BaIn2Te4 [I422], neutral Te-on-In antisite, 28-atom cell, from the pure elements / r2SCAN / ΔE_f 2.8 eV
tetragonal Rh-Pd-Al compound Rh₄PdAl₅ [P4/mmm, #123], Pd_{Rh}⁰ (site 2 of 2), periodic cell with 40 atoms / PBEsol / density of states within about 0.4 eV of the Fermi energy 0.339 states/eV per atom
Nb3WSi2C6 [P3m1], neutral C vacancy (site 5 of 6), 36-atom cell / SOGGA11 / density of states within about 0.4 eV of the Fermi energy 0.468 states/eV per atom
orthorhombic calcium titanium oxide CaTi₂O₄ [Cmcm, #63], Al_{Ti}, 1/12 substitution / LDA / density of states within about 0.4 eV of the Fermi energy 0.406 states/eV per atom
CrRh [P4/mmm], (110) surface, 5.5 Å film / r2SCAN (remark: doubtful: the reference from which the result counts may be unsound) / γ_surf 1.9 J/m²
monoclinic scandium indium aluminum nitride Sc₃InAl₃N₇ [Cm, #8], Oᵢ⁰, 42 atoms per supercell, pure elements as reference / LDA (remark: doubtful: it includes the strain energy of another functional's geometry) / ΔE_f -0.8 eV
monoclinic Cl₂CsFHg [P2₁/m, #11], (010) facet, d_slab = 4.5 Å / SevenNet-l3i5 (machine-learned potential) (remark: doubtful: the cells may differ in a second way, such as a distortion that only some of them made, so their differences needn't come from the stated change) / γ_surf 0.1 J/m²
Au3Ag3Al2 [P-62m], (10-10) surface, 12.5 Å film / HSE06 / workfunction 4.6 eV